Calculated properties

| Compound | Case | Functional | Remark | net growth per cycle of nitrogen at a deposition temperature of 100 °C [atoms/nm²] | net growth per cycle of titanium at a deposition temperature of 100 °C [atoms/nm²] | net growth per cycle of nitrogen at a deposition temperature of 200 °C [atoms/nm²] | net growth per cycle of titanium at a deposition temperature of 200 °C [atoms/nm²] | net growth per cycle of nitrogen at a deposition temperature of 300 °C [atoms/nm²] | net growth per cycle of titanium at a deposition temperature of 300 °C [atoms/nm²] |
|---|---|---|---|---|---|---|---|---|---|
| thermal ALD, film: TiN, starting surface: TiN(100), mixed N/Ti termination, pulse sequence: TiCl4, H2, NH3 | doses: 10 Pa for 2 s then 100 Pa for 10 s then 100 Pa for 10 s, with 5 s purges | a mean-field microkinetic model on r²SCAN+rVV10//rev-vdW-DF2 (worse than guessing on published processes) | this model missed its lab check; the model lacks some of a nitride's states, so a lack of growth may be false; no growth of TiN; that may be false, as this functional puts deposition too far uphill | 0.00 | 0.00 | 0.00 | 0.00 | 0.00 | 0.00 |